Calculated properties

At the DFT-HSE06 level, La₄As₂O₃S₆ (110) (space group Iba2, orthorhombic) (terminated by S over As, S and La, from the bulk band edges) shows a CBM depth below vacuum of 4.0 eV.

At the DFT-HSE06 level, C8H6Cl2HgN4 (space group P2/c) shows a calculated bandgap in the monolayer limit of 3.56 eV.

According to r2SCAN with HSE06 band edges, a Sr-site vacancy in double perovskite Sr₂MgMoO₆ (space group I4/m, tetragonal) has a number of unpaired electrons per defect of charge +2 of 0.00, a number of unpaired electrons per defect of charge +1 of 1, a number of unpaired electrons per defect of charge 0 of 0.00, a number of unpaired electrons per defect of charge -1 of 1 and a number of unpaired electrons per defect of charge -2 of 0.00.

At the DFT-HSE06 level, In on Cd's site next to interstitial H in zinc-blende CdTe (space group F-43m) shows an E_bind (> 0 is attractive) for In(Cd)⁺ + Hᵢ⁺ -> (In(Cd)–Hᵢ)²⁺ of -0.38 eV and an E_bind (> 0 is attractive) for In(Cd)⁺ + Hᵢ⁻ -> (In(Cd)–Hᵢ)⁰ of 0.78 eV.

According to DFT-r2SCAN, the (021) surface of B33 HfPt (space group Cmcm) (ending in Pt over Hf) has a direction-averaged surface stress (tensile positive) of 0.6 N/m.

According to DFT-HSE06, Sr₂ZnO₃ (101) (space group Pnma, orthorhombic) (terminated by Sr over 2 O and Sr, from the bulk band edges) has a CBM depth below vacuum of -0.9 eV.

According to r2SCAN+rVV10 with HSE06 band edges, Mg on Sb's site in Sb2S3 (space group C2/m) (site 4i at 0.13 0 0.49) has a (+/-) transition level above the valence band of 0.11 eV and a (+/-) transition level below the conduction band of 1.50 eV.

At the DFT-r2SCAN level, Cu₂O (120) (space group P2₁/m, monoclinic) (terminated by a half-occupied layer of Cu over O) shows an outward displacement of the outermost Cu atoms relative to the slab centre of -1.69 Å.

According to DFT-r2SCAN, Sc₈Te₃ (100) (space group C2/m, monoclinic) (terminated by Te (out of ScTe₂) over Te, Sc, ScTe, 2 Sc, Te, Sc, Sc, Sc, Sc, Sc, Sc, Te, 2 Sc, ScTe, Sc, Te, ScTe₂ and Sc) has an E_vac − E_F of 3.8 eV.

According to DFT-HSE06, Ni migration by the interstitial mechanism in MgO (rock-salt, charge 0) (remark: this method missed its lab check) has a migration barrier in all three dimensions of 0.58 eV.

According to DFT-r2SCAN, a pair made of a substitutional As impurity and the vacancy in Ge has an acceptor ionization energy (0/-) of 0.06 eV and a (-/2-) double acceptor level above the valence band of 0.26 eV.

According to DFT-r2SCAN, W in dilute solid solution in MAX-phase Ti₂AlN (remark: it replaces Al) has a ΔH_sol at saturation of 0.73 eV and a ΔV of -0.6 Å³ per solute atom.

According to r2SCAN with HSE06 band edges, interstitial O in BaSr4Au2O8 (space group I4/mmm) (in the growth that favours it most) has a formation energy ΔE_f with the Fermi level at the center of the bandgap of 1.22 eV.

According to DFT-r2SCAN, a pair made of a substitutional S impurity at the O site and a N interstitial in monoclinic HfO₂ (remark: S_O–N_i(-3) may not be converged; S_O–N_i can rearrange into a lower defect; a level of S_O–N_i may be missing) has a metastable (2-/3-) triple acceptor level above the valence band of 2.75 eV.

At the r2SCAN+rVV10 level, CoCrSe₄ (space group P2/m, monoclinic) shows a M_tot (monolayer) of 2.76 μB per formula unit, a layer thickness z_max − z_min from atomic coordinates of 3.01 Å, an interlayer distance in the bulk crystal of 5.47 Å and a d_min (interlayer, atom to atom) of 3.35 Å.

At the DFT-HSE06 level, a pair made of a substitutional Au impurity and a substitutional Ge impurity in Si (remark: at or just beyond a band edge in HSE06) shows a (2+/+) double donor level above the valence band of -0.06 eV, a (2+/+) double donor level below the conduction band of 1.21 eV, a (-/2-) double acceptor level above the valence band of 1.20 eV and a (-/2-) double acceptor level below the conduction band of -0.06 eV.

At the DFT-r2SCAN level, a random alloy of CuRh2S3Se (space group Fd-3m) shows a mean separation between nearest-neighbor copper and sulfur atoms of 2.28 Å, a mean separation between nearest-neighbor copper and selenium atoms of 2.39 Å, a mean separation between nearest-neighbor rhodium and sulfur atoms of 2.38 Å and a mean separation between nearest-neighbor rhodium and selenium atoms of 2.47 Å.

At the DFT-r2SCAN level, the (10-10) surface of NbGe2 (space group P6222) (ending in half a plane of Nb over 2 Ge) shows a direction-averaged surface stress (tensile positive) of 0.8 N/m.

At the DFT-HSE06 level, a pair made of a substitutional C impurity at the O site and a substitutional Nb impurity at the Zr site in monoclinic ZrO₂ shows an E_bind (> 0 is attractive) for C(O)²⁺ + Nb(Zr)⁺ -> (C(O)–Nb(Zr))³⁺ of 0.55 eV, an E_bind (> 0 is attractive) for C(O)²⁻ + Nb(Zr)⁺ -> (C(O)–Nb(Zr))⁻ of 1.38 eV and an E_bind (> 0 is attractive) for C(O)²⁻ + Nb(Zr)⁰ -> (C(O)–Nb(Zr))²⁻ of 0.37 eV.

At the DD-RSH-CAM level, a substitutional Li impurity at the Sr site in SrBi₆O₄(PO₄)₄ (space group P1̄, triclinic) (remark: further charges may be stable) shows an acceptor ionization energy (0/-) of 1.17 eV and a (0/-) acceptor level below the conduction band of 4.88 eV.

According to DFT-r2SCAN, BiGaAl₂O₆ (100) (space group C2/c, monoclinic) (terminated by AlO₂ over O) has an outward displacement of the outermost O atoms relative to the slab centre of 0.05 Å and an outward displacement of the outermost Al atoms relative to the slab centre of -0.15 Å.

According to r2SCAN+rVV10 with HSE06 band edges, a Li interstitial in SnO (space group Pmn2₁, orthorhombic) (growth conditions most conducive to defect formation) has a formation energy at the VBM for charge state +1 of 0.26 eV and a formation energy at the VBM for charge state 0 of 2.30 eV.

At the r2SCAN with HSE06 band edges level, O vacancy in La2ZnTiO6 (space group P21/c) (site 4e at 0.34 0.22 0.04) shows a number of unpaired electrons per defect of charge +2 of 0.00, a number of unpaired electrons per defect of charge +1 of 1, a number of unpaired electrons per defect of charge 0 of 0.00 and a number of unpaired electrons per defect of charge -1 of 1.

According to r2SCAN with HSE06 band edges, a substitutional Mg impurity at the Li site in Li₂PdO₂ (space group Immm, orthorhombic) (remark: further charges may be stable) has a ZPL for capture of a valence-band hole (initial charge state 0) of 2.12 eV, a lattice reorganization energy λ (h⁺ capture, initial q = 0) of 0.81 eV, an average phonon energy ⟨ħω⟩ for hole trapping at a defect of charge 0 of 63 meV, a lower bound on the electron–phonon coupling strength (Huang–Rhys S) for hole capture at defect charge 0 of 12.9, a classical barrier height E_b for nonradiative h⁺ capture at q = 0 of 0.53 eV and a luminescence peak if a centre of charge 0 captures a hole radiatively of 1.31 eV.